Calculated properties

Q: What does HSE give for F_O in amorphous In-Ga-Zn-O (In:Ga:Zn = 1:4:1) (3-fold O site, pre-defect distances 1.87/2.10 Å to Ga and 2.18 Å to In) (remark: a learned potential made the glass; not checked against measurements; one site in one model)?
A: The energy of the oxygen vacancy filling reaction with half a molecule of F₂ (defect charge 0 unfilled and +1 filled, Fermi level at the conduction band minimum, negative if favoured) is -5.05 eV and the energy of the oxygen vacancy filling reaction with half a molecule of F₂ (defect charge +2 unfilled and +1 filled, Fermi level at the conduction band minimum, negative if favoured) is -4.50 eV.

Q: What does r²SCAN-D4//rev-vdW-DF2 give for gaseous Cu2(C11H23N2O)2 in the saturated vapor over solid Cu2(C11H23N2O)2 (C11H23N2O has SMILES CC(C)N=C([N-]C(C)C)OC(C)(C)C) (molecular crystal, orthorhombic, Pbca, Z = 4) (remark: the same calculation in rev-vdW-DF2 missed its lab check on differences between like compounds; melting and decomposition are ignored; this method overstates metal-organics' vapor pressures, on average over tenfold)?
A: The mole fraction at the temperature giving a vapor pressure of 1 Torr is 1.

Q: What does ωB97M-V//PBE0-D3(BJ) give for gaseous GaF2?
A: The ground-spin-state multiplicity is 2.

Task: estimate the DFT-LDA result for wurtzite AlN with Ca on 8.33% of the cation sites and Ti on 8.33% of the cation sites ((0001) film at +2% biaxial strain, one quasi-random Al40Ca4Ti4N48 cell, single domain) (remark: the same calculation in r2SCAN+rVV10 missed its lab check).
Answer: effective thin-film piezoelectric coefficient d33,f (substrate-clamped, along the surface normal) 10.65 pm/V

Task: estimate the PBE0-D3(BJ)//ωB97X-D3(BJ) result for the gas-phase dissociative ionization e⁻ + Ga(Me-amd) → Ga + Me-amd⁺ (rearranged) + 2 e⁻ (Me-amd: N,N'-dimethylacetamidinato) (remark: not checked against measurements).
Answer: 0 K thermochemical limit for the reaction 11.76 eV

Task: estimate the RPBE result for GaN (P63mc) (wurtzite structure, in tension along [10-11], other stresses relaxed).
Answer: true stress at 15% elongation 28.5 GPa, true stress at 16.4% elongation 29.2 GPa, true stress at 17.5% elongation 29.0 GPa and true stress at 18.1% elongation 27.9 GPa

Task: estimate the r²SCAN result for polar orthorhombic (Pca21) Hf₀.₅Zr₀.₅O₂ with Ti on 12.5% of the cation sites (stress-free, single Hf₁₄Zr₁₄Ti₄O₆₄ special quasirandom structure, lowest-barrier path found without constraints for polarization reversal in 32 formula units) (remark: not checked against measurements; may be too low; the saddle is unconfirmed).
Answer: polarization reversal barrier 23.6 meV per formula unit

Task: estimate the r²SCAN result for an In atom (bonded to 6 O; 2.91 Å from the defect) at interstitial H (charge +1; as a hydroxyl; nearest metals Zn at 2.4 Å, In at 2.6 Å, Zn at 2.6 Å, Ga at 2.7 Å and In at 2.8 Å) in amorphous In-Ga-Zn oxide (In:Ga:Zn = 2:1:1) (remark: such values missed their lab check, which had only other elements; a learned potential made the glass; includes a lasting rearrangement of the glass).
Answer: indium-115 quadrupolar coupling C_Q 254 MHz and EFG asymmetry parameter η 0.59

Q: What does LAK on r²SCAN geometries give for an O atom (neighbours Ga at 1.83 Å (which has 4 O), In at 2.20 Å (5 O), In at 2.26 Å (6 O), In at 2.42 Å (6 O); 3.34 Å from the defect) at an O vacancy (charge +1; the missing O was bonded to 2 In and 1 Ga; nearest metals In at 2.0 Å, Ga at 2.0 Å, In at 2.1 Å, Ga at 3.3 Å and Zn at 3.5 Å) in a-InGaZnO₄ (cooling rate 3 K/ps) (remark: not checked against measurements; a learned potential made the glass; it may ionize in a larger cell; this form is never the stable one in HSE06)?
A: The Fermi contact coupling A_iso of ¹⁷O is -50.5 MHz, the principal ¹⁷O HFCC (smallest in magnitude) is -41.8 MHz, the oxygen-17 principal hyperfine parameter A of intermediate magnitude is -41.9 MHz and the principal value of A(¹⁷O) with the largest magnitude is -67.8 MHz.

Task: estimate the HSE06 ΔSCF on r²SCAN+rVV10 geometries result for a surface Mg atom (bonded to 5 O, and to O of the adsorbate; 0.1 Å above the adsorbate-free surface's top heavy atom; one of 2 alike) beside intact adsorbed acetylacetone (enol) on bare MgO(100) (coverage 0.71 per nm²) (remark: at best metastable, as a reacted form is lower).
Answer: XPS chemical shift of Mg 2p3/2 from the substrate component 0.63 eV

Task: estimate the HSE06-D3//r²SCAN+rVV10 result for SiCl₂ adsorbed on the clean, buckled-dimer Si(100)-p(2×2) surface (coverage 0.85 per nm², reacted: split into SiCl (on Si) and Cl (on Si), 1 Si-Cl bond opened) (remark: the same calculation in r2SCAN+rVV10 missed its lab check; other products may be lower).
Answer: ΔE_ads, reactive, from the gas phase (exothermic < 0) -3.08 eV

Q: What does RPBE ΔSCF on r²SCAN+rVV10 geometries give for a Cl atom (in Cl2MoO; bonded to Mo, and to Ru of the surface) of the adsorbed product of the step MoO2Cl2 → MoOCl2* + O* on adsorbate-free Ru (0001) facet (0.99 nm⁻² coverage) (remark: its lab check passed, but had no case like this; the product may have lower forms)?
A: The BE(Cl 2p3/2) relative to the Fermi edge with single-line experimental calibration is 198.89 eV.